We ran r²SCAN on La2Cu3Zn5 [P-4m2] and found that its R(450 nm) is 59 %, its R(550 nm) is 63 %, its R(633 nm) is 68 % and its R(650 nm) is 68 %.
When Ca8Pd2Sb [C2/m] is calculated with r²SCAN, the R(450 nm) is 38 %, the R(550 nm) is 45 %, the R(633 nm) is 58 % and the R(650 nm) is 59 %.
We ran r²SCAN on Er2Ti3Si4 [P4_12_12] and found that its R(450 nm) is 44 %, its R(550 nm) is 47 %, its R(633 nm) is 47 % and its R(650 nm) is 47 %.
We ran r²SCAN on Bi2Nb3S6 [P6_3/mcm] and found that its R(450 nm) is 39 %, its R(550 nm) is 34 %, its R(633 nm) is 38 % and its R(650 nm) is 38 %.
When Ni2AsTe [P-6m2] is calculated with r²SCAN, the R(450 nm) is 46 %, the R(550 nm) is 65 %, the R(633 nm) is 68 % and the R(650 nm) is 69 %.
We ran r²SCAN on V4MoSn [P4/mmm] and found that its R(450 nm) is 55 %, its R(550 nm) is 58 %, its R(633 nm) is 60 % and its R(650 nm) is 60 %.
We ran r²SCAN on LaIrPtGe2 [P4/nmm] and found that its R(450 nm) is 46 %, its R(550 nm) is 46 %, its R(633 nm) is 47 % and its R(650 nm) is 49 %.
We ran r²SCAN on La2MgIr4Sn3 [P-4m2] and found that its R(450 nm) is 53 %, its R(550 nm) is 52 %, its R(633 nm) is 49 % and its R(650 nm) is 47 %.
When Pd4BiAs3 [Imm2] is calculated with r²SCAN, the R(450 nm) is 58 %, the R(550 nm) is 61 %, the R(633 nm) is 62 % and the R(650 nm) is 63 %.
We ran r²SCAN+rVV10 on CaGaBi2 [P4/nmm] and found that its R(450 nm) is 64 %, its R(550 nm) is 64 %, its R(633 nm) is 64 % and its R(650 nm) is 63 %.
We ran r²SCAN on Sc6ZrSn [P4/mmm] and found that its R(450 nm) is 46 %, its R(550 nm) is 53 %, its R(633 nm) is 57 % and its R(650 nm) is 57 %.
We ran r²SCAN on Mg8Ni2Pd [C2/m] and found that its R(450 nm) is 70 %, its R(550 nm) is 68 %, its R(633 nm) is 64 % and its R(650 nm) is 63 %.
We ran r²SCAN on Mg2Au [Pnma] and found that its R(450 nm) is 74 %, its R(550 nm) is 79 %, its R(633 nm) is 80 % and its R(650 nm) is 81 %.
We ran r²SCAN on Pd8Zn2Bi [C2/m] and found that its R(450 nm) is 55 %, its R(550 nm) is 59 %, its R(633 nm) is 62 % and its R(650 nm) is 63 %.
We ran r²SCAN on La4Ir2Ge [I-42d] and found that its R(450 nm) is 53 %, its R(550 nm) is 57 %, its R(633 nm) is 53 % and its R(650 nm) is 53 %.
We ran r²SCAN on Y5RhPd2 [Pbam] and found that its R(450 nm) is 36 %, its R(550 nm) is 51 %, its R(633 nm) is 58 % and its R(650 nm) is 58 %.
We ran r²SCAN on Ta4AuZnC2 [P-6m2] and found that its R(450 nm) is 43 %, its R(550 nm) is 50 %, its R(633 nm) is 51 % and its R(650 nm) is 51 %.
When discandium carbide [P6_3/mmc] is calculated with r²SCAN, the R(450 nm) is 40 %, the R(550 nm) is 41 %, the R(633 nm) is 40 % and the R(650 nm) is 40 %.
When Y2RhAuGa4 [Amm2] is calculated with r²SCAN, the R(450 nm) is 47 %, the R(550 nm) is 52 %, the R(633 nm) is 55 % and the R(650 nm) is 55 %.
When ScNb2Ru3 [P4/mmm] is calculated with r²SCAN, the R(450 nm) is 57 %, the R(550 nm) is 55 %, the R(633 nm) is 55 % and the R(650 nm) is 55 %.
When Sc6SnSe5 [C2/m] is calculated with r²SCAN, the R(450 nm) is 36 %, the R(550 nm) is 39 %, the R(633 nm) is 35 % and the R(650 nm) is 34 %.
When La2Co3 [Cmce] is calculated with r²SCAN, the R(450 nm) is 57 %, the R(550 nm) is 57 %, the R(633 nm) is 58 % and the R(650 nm) is 58 %.
We ran r²SCAN+rVV10 on In4Bi3 [R-3] and found that its R(450 nm) is 73 %, its R(550 nm) is 74 %, its R(633 nm) is 74 % and its R(650 nm) is 74 %.
We ran r²SCAN+rVV10 on AgTa4Se6S2 [C2/m] and found that its R(450 nm) is 32 %, its R(550 nm) is 31 %, its R(633 nm) is 29 % and its R(650 nm) is 29 %.